| Crystal | System | Functional | Remark | Result |
|---|---|---|---|---|
| amorphous InGaZnO4 | O atom (bonded to 2 Ga and 1 Zn; 2.49 Å from the defect) at an O vacancy (charge 0; the missing O was bonded to 2 Ga and 2 Zn; nearest metals Ga at 1.4 Å, Zn at 1.6 Å, Zn at 2.3 Å, Ga at 2.4 Å and Zn at 3.5 Å) | HSE06 on r2SCAN geometries | such values missed their lab check; a learned potential made the glass | ¹⁷O C_Q 4.68 MHz |
| Ga2O3 with an amorphous structure | O atom (bonded to 3 Ga; 2.59 Å from the defect) at an O vacancy holding two H (charge 0; as two H on metals; the missing O was bonded to 4 Ga; nearest metals Ga at 1.8 Å, Ga at 2.1 Å, Ga at 2.2 Å, Ga at 2.3 Å and Ga at 3.2 Å) | HSE06 on r2SCAN geometries | such values missed their lab check; a learned potential made the glass | ¹⁷O C_Q 4.76 MHz |
| amorphous In-Ga-Zn-O (In:Ga:Zn = 1:3:6) | O atom (of a hydroxyl; neighbours Zn at 2.02 Å (which has 4 O), In at 2.20 Å (6 O), In at 2.26 Å (6 O); H at 1.002 Å; 1.0 Å from the defect) at interstitial H (charge -1; as a hydroxyl; nearest metals Zn at 2.4 Å, Zn at 2.7 Å, In at 2.7 Å, In at 2.7 Å and In at 2.8 Å) | r2SCAN | such values missed their lab check; a learned potential made the glass; metals trap two of the electrons, and in HSE06 such forms are almost never as stable as charge +1; includes a lasting rearrangement of the glass; the sign means little, as η is near 1 | ¹⁷O C_Q -4.15 MHz; EFG tensor asymmetry 0.87 |
| amorphous In-Ga-Zn-O (In:Ga:Zn = 4:2:3) | O atom (bonded to 1 In, 1 Ga and 1 Zn; 2.35 Å from the defect) at interstitial H (charge -1; as a hydroxyl; nearest metals Zn at 2.5 Å, In at 2.7 Å, In at 2.7 Å, In at 2.9 Å and Ga at 3.1 Å) | r2SCAN | such values missed their lab check; a learned potential made the glass; it may ionize in a larger cell; metals trap two of the electrons, and in HSE06 such forms are almost never as stable as charge +1; the sign means little, as η is near 1 | ¹⁷O C_Q -3.27 MHz; EFG tensor asymmetry 0.92 |